Calculated properties

Formula; Symmetry; Functional; Result; experimental value
BiSc4Te3; Cmmm; r²SCAN+rVV10; "volumetric mass density 6.27 g/cc; E_compound − E_competing phases 61 meV atom⁻¹; energy of cohesion 4.55 eV atom⁻¹; density of states at the Fermi energy 0.64 per eV per atom"; -
Li4Sn5O12; C2/c; r²SCAN+U; "volumetric mass density 5.38 g/cc; E_compound − E_competing phases 35 meV atom⁻¹"; -
Mg2In2Se5; P-3m1; r²SCAN; "volumetric mass density 4.73 g/cc; E_compound − E_competing phases 15 meV atom⁻¹; energy of cohesion 3.36 eV atom⁻¹"; -
CaIn4; C2/m; r²SCAN+rVV10; "volumetric mass density 6.14 g/cc; E_compound − E_competing phases 12 meV atom⁻¹; energy of cohesion 2.91 eV atom⁻¹; density of states at the Fermi energy 0.27 per eV per atom"; -
Fe13Ga3; Amm2; r²SCAN; "volumetric mass density 8.02 g/cc; E_compound − E_competing phases 15 meV atom⁻¹; energy of cohesion 4.41 eV atom⁻¹; density of states at the Fermi energy 0.57 per eV per atom"; -
CsNaAg2Te2; C2/m; r²SCAN+rVV10; "volumetric mass density 5.54 g/cc; E_compound − E_competing phases 22 meV atom⁻¹; energy of cohesion 2.90 eV atom⁻¹"; -
Sc2N; R-3m; r²SCAN+rVV10; "volumetric mass density 3.63 g/cc; E_compound − E_competing phases 52 meV atom⁻¹; energy of cohesion 5.87 eV atom⁻¹; density of states at the Fermi energy 0.74 per eV per atom"; -
Ag2HgGeSeS3; Cm; r²SCAN+rVV10; "volumetric mass density 5.90 g/cc; E_compound − E_competing phases 22 meV atom⁻¹; energy of cohesion 3.15 eV atom⁻¹"; -
B2 TiRu; Pm-3m; r²SCAN; "volumetric mass density 8.58 g/cc; E_compound − E_competing phases -266 meV atom⁻¹; energy of cohesion 6.33 eV atom⁻¹; density of states at the Fermi energy 0.23 per eV per atom"; -
TaNb2VTe8; P-1; r²SCAN; "volumetric mass density 7.08 g/cc; E_compound − E_competing phases 33 meV atom⁻¹; energy of cohesion 4.12 eV atom⁻¹; density of states at the Fermi energy 0.36 per eV per atom"; -
sodium bisulfide (NaSH); P21/m; r²SCAN; "volumetric mass density 1.83 g/cc; E_compound − E_competing phases -90 meV atom⁻¹; energy of cohesion 2.93 eV atom⁻¹"; NaSH (R-3m): density 1.79 g/cm³ (given as specific gravity)
Cr4SnS8; F-43m; r²SCAN+U; "volumetric mass density 3.69 g/cc; E_compound − E_competing phases 12 meV atom⁻¹; density of states at the Fermi energy 0.02 per eV per atom"; -
Ti4Re3Ni; P4/mmm; r²SCAN; "volumetric mass density 11.47 g/cc; E_compound − E_competing phases 18 meV atom⁻¹; energy of cohesion 6.20 eV atom⁻¹; density of states at the Fermi energy 0.57 per eV per atom"; -
GaVO3; R-3; r²SCAN+U; "volumetric mass density 5.64 g/cc; E_compound − E_competing phases 32 meV atom⁻¹"; -
Ti6Al2O; Fm-3m; r²SCAN; "volumetric mass density 4.40 g/cc; E_compound − E_competing phases 17 meV atom⁻¹; energy of cohesion 5.13 eV atom⁻¹; density of states at the Fermi energy 0.12 per eV per atom"; -
half-Heusler ErNiBi; -; r²SCAN+rVV10; "volumetric mass density 11.24 g/cc; E_compound − E_competing phases -69 meV atom⁻¹"; -